First-principles data

[DFT (r2SCAN)] Ca2Rh4NiB4 (calcium rhodium nickel boride) in Fmmm, No. 69, Co(Rh) (site 1 of 2), on 1 of 12 sublattice sites (remark: doubtful: the average over energy may be far from the value at the Fermi level itself, and can even change the other way): density of electronic states g(E) within roughly 0.4 eV on either side of the Fermi level = 0.189 states/eV per atom
[hybrid DFT (HSE06)] Ti4MoC5 in R-3m: density of electronic states g(E) within roughly 0.4 eV on either side of the Fermi level = 0.179 states/eV per atom, GH = 218.2 GPa, Young's modulus (Voigt–Reuss–Hill average) = 526.0 GPa, elastic modulus C11 = 592.9 GPa, elastic modulus C12 = 140.9 GPa, elastic modulus C13 = 159.4 GPa
[DFT (r2SCAN)] TaNb6MoC4 in P3m1, neutral Nb-on-Mo antisite, 48-atom cell: density of electronic states g(E) within roughly 0.4 eV on either side of the Fermi level = 0.393 states/eV per atom
[DFT (PBEsol)] WMoSi3C5 in R3m, No. 160 (remark: doubtful: the average over energy may be far from the value at the Fermi level itself, and can even change the other way): density of electronic states g(E) within roughly 0.4 eV on either side of the Fermi level = 0.372 states/eV per atom
[BEEF-vdW] Ba-Ag-Ga compound Ba6Ag5Ga in C2/m, No. 12, In(Ag) (site 3 of 3), on 1 of 10 sublattice sites: density of electronic states g(E) within roughly 0.4 eV on either side of the Fermi level = 0.786 states/eV per atom
[DFT (PBEsol)] Ti2Mn3Te4 (titanium manganese telluride) in Cm, No. 8 (remark: doubtful): density of electronic states g(E) within roughly 0.4 eV on either side of the Fermi level = 0.748 states/eV per atom, spin polarization near EF = -2.35 %, largest atomic spin magnetic moment = 2.949 Bohr magnetons, enthalpy of mixing ΔH_mix from the I4/m end members Ti5Te4 and Mn5Te4 = -0.427 meV/atom
[DFT (PBEsol)] L21 MnCo2Sn: density of electronic states g(E) within roughly 0.4 eV on either side of the Fermi level = 0.441 states/eV per atom, largest atomic spin magnetic moment = 3.146 Bohr magnetons; vs experimental value: ordered moment = 3.6 μB (L2_1, for Mn)
[DFT (LDA)] Ru-Pt-Ni-Al compound RuPtNi3Al3 in Amm2, No. 38: density of electronic states g(E) within roughly 0.4 eV on either side of the Fermi level = 0.602 states/eV per atom
[OFR2] Y3As2Bi in P-3m1, neutral Bi-on-As antisite, 24-atom cell: density of electronic states g(E) within roughly 0.4 eV on either side of the Fermi level = 0.178 states/eV per atom
[PBEsol+D3(BJ)] Cs-Bi compound Cs3Bi2 in C2/c, No. 15: density of electronic states g(E) within roughly 0.4 eV on either side of the Fermi level = 0.894 states/eV per atom
[DFT (PBEsol)] Ta2WMoP4 (tantalum tungsten molybdenum phosphide) in P-6m2, No. 187: density of electronic states g(E) within roughly 0.4 eV on either side of the Fermi level = 0.412 states/eV per atom
[DFT (PBEsol)] MnFe14Ge (manganese iron germanide) in Cmmm, No. 65, V(Fe)^{0} (site 3 of 6), 32-atom simulation cell: density of electronic states g(E) within roughly 0.4 eV on either side of the Fermi level = 1.017 states/eV per atom, spin polarization near EF = 23.62 %, total spin magnetic moment of the cell = 58.75 Bohr magnetons, largest atomic spin magnetic moment = 2.278 Bohr magnetons